Computed values

cubic LiRhIn₂ [#225] by GAM => volume 17.8 Å³/atom
monoclinic ordered Mo₁.₅W₁.₅Pt [#5] by optB88-vdW => density of states within about 0.4 eV of the Fermi energy 0.808 states/eV per atom
tetragonal FePtPdNi₅ [#123] by DFT-LDA (remark: doubtful: it includes the strain energy of another functional's geometry) => formation enthalpy 0.01 eV/atom
tetragonal BaMg₂AgIn [#107] by HSE06 hybrid DFT => calculated energy band gap 0.00 eV
tetragonal Y₂ZrInN [#123] by rev-vdW-DF2 => volume 20.6 Å³/atom
half-Heusler TiPtGe [#216] by MS0 => volume 17.4 Å³/atom
trigonal Pd₃Ge₂ [#164] by WC => density of states within about 0.2 eV of the Fermi energy 0.587 states/eV per atom
SnGe3C2 [P3m1], -0.8% biaxial strain in the (0001) plane by HSE06 hybrid DFT => density of states within about 0.2 eV of the Fermi energy 0.124 states/eV per atom, E(ε) − E(0) 1.745 meV/atom, average in-plane stress (tensile positive) -1.930 GPa
La2PdSn3 [Cm] by AM05 (remark: doubtful: it includes the strain energy of another functional's geometry) => formation enthalpy -0.79 eV/atom
cubic Ta₄C₃O [#221] by DFT-LDA => calculated energy band gap 0.00 eV
hexagonal LaCuP [#194] by r2SCAN meta-GGA => ρ 6.455 g/cm³, avg. NN distance rNN 2.601 Å, a-axis lattice constant 4.022 Å, c-axis lattice parameter 8.574 Å, average distance from the Cu site to its 3 nearest neighbors 2.322 Å
tetragonal LaTi₂Mn₃ [#123] by r2SCAN meta-GGA (remark: doubtful) => formation enthalpy -0.04 eV/atom
monoclinic Ag₂CdSiS₃Te [#8] by r2SCAN meta-GGA => hole effective mass (harmonic mean over directions) 0.771 m_0
tetragonal Ni₅SbTe₂ [#139], under 8 GPa by r2SCAN+rVV10 => ΔV/V0 -9.874 %
orthorhombic La₂LiCuZn₄ [#38] by PET-MAD-S 1.6 (machine-learned potential) => bulk modulus 55 GPa
orthorhombic Ga₃AsSb₂ [#44] by DFT (PBEsol) => formation enthalpy -0.17 eV/atom
SrSbAsO6 [P312] by HSE06 hybrid DFT => calculated minimum direct band gap 5.200 eV
triclinic ordered MgSi₀.₇₅Ge₀.₂₅N₂ [#1], -1.2% [010] uniaxial strain by r2SCAN meta-GGA => longest Si–neighbour distance in the first coordination sphere 1.760 Å, mean transverse strain ε_trans 0.317 %
rhombohedral GaMg₂Ge [#160] by DFT (PBEsol) => bulk resistivity × MFP, directional mean 12.45 10⁻¹⁶ Ω m², basal-plane ρλ 16.84 10⁻¹⁶ Ω m², ρλ figure of merit for c-axis transport 8.190 10⁻¹⁶ Ω m², Poisson's ratio (Hill) 0.402, longitudinal sound speed in the polycrystalline material 3.985 km/s, transverse sound velocity vt of the polycrystalline aggregate 1.611 km/s
hexagonal RbTlS₂ [#187] by SCAN+rVV10 => formation enthalpy -0.74 eV/atom
cubic Y₃AlN [#221], at the lattice parameters of Sc₃AlN by DFT-LDA => density of states within about 0.2 eV of the Fermi energy 0.321 states/eV per atom
trigonal thallium(I) selenide (Tl₂Se) [#164], at the lattice parameters of In₂Se by DFT (PBEsol) (remark: doubtful) => mean carrier speed at the Fermi energy 9.086 10⁵ m/s
SbTeCl [C2/m], on the lattice of SbSeCl by rVV10 (remark: doubtful: the gap is so narrow that the bands may be crossed or inverted) => calculated minimum direct band gap 0.756 eV
rhombohedral copper aluminum ditelluride (CuAlTe₂) [#166] by MACE-MPA-0 (machine-learned potential) => elastic constant C11 91.45 GPa, elastic constant C12 44.87 GPa, elastic constant C13 38.63 GPa, elastic constant C33 92.53 GPa, elastic constant C44 -1.44 GPa